Simulation summary

Crystal  Case  Theory  Remark  Adsorption energy, defined as E(adsorbate/surface) − E(surface) − E(free adsorbate) [eV]
HF on the (101) surface of α-cristobalite SiO2 carrying 4.9 OCH3 groups per nm²  0.61 intact molecules per nm²  ωB97M-V//r²SCAN+rVV10  not checked against measurements  -0.50
Pt(MeCp)Me3 adsorbed on bare Si(100), with buckled dimers (p(2×2))  0.85 intact molecules per nm²  rev-vdW-DF2//r²SCAN+rVV10  the same calculation in r2SCAN+rVV10 missed its lab check; partly dissociated, with a bond stretched by over 18%; at best metastable, as a reacted form is lower in r2SCAN+rVV10  -1.61